Crystal, Symmetry, Case, Theory, Electron affinity [eV]
O7V2Y2, P-1, "(010) face, top layer O, then YO, from the bulk band edges", r2SCAN+U, 3.07
O5SrTi2, Cmcm, "(010) face, top layer 2 O, then Sr, from the bulk band edges", DFT-HSE06, 2.87
SrRuF6, P-1, "(1-10) surface, ending in F over F and F, from the bulk band edges", DFT-r2SCAN, 6.40
Ag2CdSiTeS3, Cm, "(110) surface, ending in half a plane of Te over Cd, from the bulk band edges", DFT-r2SCAN, 4.27
Ag3SSe3V, R3m, "(02-21) face, top layer 3 Ag, then Se, from the bulk band edges", r2SCAN+rVV10, 5.13
K6O5Pb2, P-1, "(101) face, top layer KPbO, then O, from the bulk band edges", DFT-r2SCAN, 1.14
Al3As4Ga, P-43m, "(100) face, top layer Ga (out of GaAl), then 2 As, from the bulk band edges", DFT-HSE06, 3.50
AsTeY, Pnma, "(102) face, top layer a half layer of As, then Te, from the bulk band edges", r2SCAN+rVV10, 5.08
CuOSbSe2Sr, P21/m, "(100) face, top layer Se, then Sb, from the bulk band edges", DFT-HSE06, 3.79
Mg5SeTe4, P3m1, "(11-20) face, top layer Mg5SeTe4, then Mg5SeTe4, from the bulk band edges", r2SCAN+rVV10, 3.56
cesium dithionate, P63mc, "(10-10) face, top layer Cs (out of CsS2), then O, 2 O, 2 S (out of CsS2) and 2 O, from the bulk band edges", DFT-r2SCAN, -0.30
cesium tetrafluoroantimonate(III), Pbam, "(110) face, top layer Cs, then F, from the bulk band edges", DFT-r2SCAN, 0.88
tetragonal thallium monosulfide, I4/mcm, "(301) face, top layer S, then 2 Tl, from the bulk band edges", r2SCAN+rVV10, 4.22
potassium hexabromostannate, P4/mnc, "(100) face, top layer a half layer of Br, then a half layer of Br and K2SnBr2, from the bulk band edges", DFT-HSE06, 5.00
CaSb2Zn2, P-3m1, "(10-12) face, top layer Sb, then Zn, from the bulk band edges", DFT-HSE06, 3.89
Ir2NbSb2Sc, Pmn21, "(001) face, top layer a half layer of Ir, then Ir and NbSb, from the bulk band edges", DFT-HSE06, 3.21